{"formula": "zinc-blende gallium arsenide", "sg": "No. 216", "case": "As-on-Ga antisite neighboring an As-on-Ga antisite, charge +2, atom: As with 4 As at 2.47 to 2.51 Å, part of the defect", "xc": "r2SCAN ΔSCF", "remark": "such values missed their lab check; one k-point can split like atoms by about 0.3 eV; less sure, as charge may have moved towards the hole", "As 3d core-level shift (CLS) referenced to the ideal bulk crystal [eV]": 1.62, "final-state contribution to the As 3d core-level shift relative to the perfect crystal [eV]": -0.27}
{"formula": "Al₂O₃ on the As-terminated (001) face of In₀.₅Ga₀.₅As", "case": "As atom (bonded to 1 Ga at 2.48 Å, 1 As at 2.48 Å and 1 In at 2.63 Å; 1.4 Å from the defect's centre; 1.0 Å into the In0.5Ga0.5As from the interface) at an As dangling bond (backed by one As, one Ga and one In) with added F (charge -2; at the interface) in a stack", "xc": "r2SCAN ΔSCF on HSE06 geometries", "remark": "atoms' shifts narrowly missed their lab check; one small model of the interface; the alloy is an ordered stand-in; the passivant doesn't stay bonded at the defect; the defect has rebonded away from its first site", "defect-induced shift in the As 3d binding energy of the same atom [eV]": -1.48}
{"formula": "Al₂O₃ on the As-terminated (001) face of GaAs", "case": "As atom (bonded to 1 As at 2.52 Å and 2 Ga at 2.52 to 2.55 Å; 1.5 Å from the defect's centre; 0.8 Å into the GaAs from the interface) at an As dangling bond (backed by two Ga) with added Cl (charge 0; 0.5 Å into the GaAs from the interface) in a stack", "xc": "r2SCAN ΔSCF on HSE06 geometries", "remark": "atoms' shifts narrowly missed their lab check; one small model of the interface; the passivant doesn't stay bonded at the defect; the defect has rebonded away from its first site", "As 3d CLS vs. the mean BE in the defect-free GaAs interior [eV]": 0.22}